Within DFT (PBEsol), ZB Al0.67Sc0.33N containing 12.5% lutetium (cation basis) (zero stress, one Al26Sc16Lu6N48 special quasirandom structure (SQS)) (remark: not checked against measurements) is found to have an a-axis lattice parameter of 4.618 angstrom.
the reaction Ta(N(CH3)2)(NH2)* → Ta(HN(CH3)2)(NH)* on N-terminated ε-TaN(10-11) was studied in rev-vdW-DF2 (remark: this method puts whole depositions too far uphill), where its ΔE_r (each adsorbed species calculated separately) equals 0.30 eV.
Within r2SCAN+rVV10, perovskite CaZrO3 ((001) film at -3% biaxial strain, space group P21/m, pseudocubic axes a ≤ b) (remark: not checked against measurements) is found to have a cell length a of 3.879 angstrom, a cell length b of 3.879 angstrom, a c-axis length of 4.091 angstrom, a volume per formula unit of 61.53 Å3, an avg. ∠M–X–M (X = anion linking MX₆ octahedra) of 143.5 degrees and a largest departure of a unit-cell angle from 90° of 2.0 degrees.
TaNi3 intermetallic (Pmmn) (at the r2SCAN equilibrium geometry, lattice constants ordered a < c < b) was studied in PBEsol + Boltzmann transport with a constant relaxation time (remark: the same calculation in r2SCAN missed its lab check on Hall coefficients for a constant mean free path; so anisotropic that a polycrystal's value can lie far from the mean), where its weak-field ordinary Hall coefficient at 295 K with the magnetic field along the a axis equals 7.33 ×10⁻¹⁰ m³/C, its ordinary R_H at 295 K (H ∥ b, low-field limit, negative if electron-like) equals 3.06 ×10⁻¹⁰ m³/C, its ordinary part of the weak-field Hall coefficient at 295 K for H//c (R_H < 0 if electron-like) equals 2.23 ×10⁻¹⁰ m³/C and its low-field ordinary Hall constant at 295 K, averaged over field directions (positive if hole-like) equals 4.21 ×10⁻¹⁰ m³/C.
Within rev-vdW-DF2//r2SCAN+rVV10, the reaction N-SiH2(NEt2)* + N → N-SiH(NEt2)* + NH (hydrogen abstraction by a radical; following N-H* + SiH2(NEt2)2 → N-SiH2(NEt2)* + HNEt2; the grafted Si is bonded to one NH of the surface) on β-Si3N4(0001) surface with 6.0 NH2/nm² and 6.0 NH/nm² (periodic cell with a 1.50 nm² cross section) (remark: not checked against measurements; no other adsorption site was searched) is found to have an E(pre-reaction complex) − E(surface) − E(gas-phase reactant) of -0.16 eV.
substitutional hydrogen on an oxygen site, H_O, in amorphous indium gallium zinc oxide (In:Ga:Zn = 1:3:6) (charge state 0, H bonded to Zn (1.73 Å) and Ga (1.85 Å), closest O 2.55 Å away from H) was studied in r2SCAN meta-GGA (remark: a learned potential made the glass), where its Bader charge on H equals -0.46 e.
Within ωB97M-V//ωB97X-D3(BJ), the gas-phase ion-pair formation e⁻ + SiMe3(OPh) → SiMe3⁺ + OPh⁻ + e⁻ (remark: not checked against measurements) is found to have a thermodynamic threshold energy at 0 K of 8.26 eV.
The etch step *MoO + *F → MoOF(g) (the Mo is an adatom, and takes F from the terrace) on Mo(110) with 3.6 F/nm² on the terrace (lateral cell area of 1.12 nm²) was studied in r2SCAN+rVV10 (remark: not checked against measurements; the open-shell product is less sure), where its reaction energy to the separated products equals 5.22 eV, its energy of the desorbed gaseous product relative to its adsorbed state equals 5.43 eV and its desorption energy of the gaseous product relative to its most stable adsorbed state found equals 5.77 eV.
Within HSE06 hybrid DFT, the C_N–V_Al complex in 2H-AlN (charge -1, spin 1/2, about Cs symmetry, nucleus: Al with 4 N at 1.80 to 1.91 Å, 3.79 Å from the atom with the most spin, mean of 2 alike) (remark: this charge is never the stable one) is found to have a ²⁷Al nuclear quadrupole coupling constant (NQCC) of -8.19 MHz, a quadrupolar asymmetry parameter η_Q of 0.21 and an atomic spin population (Voronoi partitioning) of -0.001 electrons.
Within optB86b-vdW on r2SCAN geometries, Ru migration by the vacancy mechanism in MoN (Pnma) (on Mo's site, paired with a vacancy of Mo, axes b < c < a) (remark: not checked against measurements; the perfect host can distort, which makes this less sure; a lower path may be missing; activation energies built on it missed their lab check) is found to have an activation energy for migration in the [010] direction of 2.97 eV, an upper limit of the migration energy within the (100) plane of 3.06 eV, an upper limit on the migration energy for diffusion in all three dimensions of 3.16 eV and an E_saddle,max (solute hops) − E_min (solute–vacancy pair) of 2.62 eV.
In (I4/mmm) ((101) top surface, current along [010], single crystal with fully diffuse surfaces) was studied in r2SCAN + a Boltzmann size-effect model, where its film resistivity ρ at t = 5 nm, T = 295 K equals 16.8 μΩ cm, its film resistivity ρ at t = 10 nm, T = 295 K equals 13.4 μΩ cm and its film resistivity ρ at t = 20 nm, T = 295 K equals 11.6 μΩ cm.
Within HISS + transition-state theory with a kT/h prefactor, a near-interface Si dangling bond with three C back-bonds at nitrided SiO2 on polar-face 4H-SiC (0.7 Å into the 4H-SiC from interface 1, the Si face, (0001), of 4H-SiC against nitrided SiO2, total charge +1, reaction: Si-H + H in a bond of the channel → bare Si + H2) (remark: one path at one site in one model; the bonds that change differ from those named; the same calculation in HSE06 missed its lab check) is found to have a log10(k_f/s⁻¹) with zero-point energy correction at 125 °C of 4.8, a log10(k_f/s⁻¹) with zero-point energy correction at 400 °C of 8.3, a decadic logarithm of the ZPVE-corrected rate constant of the reverse reaction in s⁻¹ at 125 °C of -2.0 and a decadic logarithm of the ZPVE-corrected rate constant of the reverse reaction in s⁻¹ at 400 °C of 4.3.
Within transition-state theory on rev-vdW-DF2//r2SCAN+rVV10, the etch step F2(g) → F (on a further Si) + F (on its neighbour Si and a further Ge), with the surface's Si-Ge parted (the first reaction of F2 near the Si-Ge dimer bond of (*Ge)(*GeF)(*Si)SiF) on Si0.5Ge0.5(100)-(2×1), with one F on each dimer atom (at a site where one Si atom starts bonded to F at 1.59, Si at 2.36, Ge at 2.39, Ge at 2.47 Å, 1.22 nm² cell) (remark: r2SCAN+rVV10 missed its lab check on barriers; another bond may react more easily; one random arrangement of the alloy) is found to have a base-10 logarithm of the forward rate per unoccupied site in s⁻¹, from the gas at 1 Torr, 25 °C of 4.3, a base-10 logarithm of the forward rate per unoccupied site in s⁻¹, from the gas at 1 Torr, 250 °C of 3.7 and a base-10 logarithm of the forward rate per unoccupied site in s⁻¹, from the gas at 1 Torr, 600 °C of 3.5.
Within r2SCAN+rVV10, the removal of one surface atom as AlCl3(g) on initially bare Al(100), after adsorbing 6.3 Cl per nm² (1.27 nm² cell) (remark: not checked against measurements; a rebuilt layer, which a real surface needn't reach; an upper bound) is found to have a minimum removal energy over the sites sampled, any ligands coming from the surface of 1.27 eV.
the reaction Al(CH3CH(CH2)CH3)3(g) + Ti(C6H6)2(g) → TiAl(s) + 21/8 CH3C(CH2)CH3(g) + 9/2 CH3CCH(g) was studied in r2SCAN+rVV10//rev-vdW-DF2 (remark: this method missed its lab check, putting depositions too far uphill), where its electronic reaction energy ΔE_r equals 9.61 eV, its reaction free energy ΔG(T = 200 °C, p_i = 1 bar for each gas) equals 4.66 eV, its reaction free energy ΔG(T = 300 °C, p_i = 1 bar for each gas) equals 3.72 eV and its reaction free energy ΔG(T = 400 °C, p_i = 1 bar for each gas) equals 2.79 eV.
the first transition state in the aqueous cleavage of the Si-H bond of Si(OSiH3)3-H (a cluster model of silicon's native oxide) by NH3 (3 further explicit waters, etchant at 1 mol/L, associative path; at this point: Si-N forms and Si-O forms) was studied in B3LYP-D4/C-PCM, where its Si–H(leaving group) distance equals 1.471 angstrom and its imaginary frequency magnitude equals 117 cm^-1.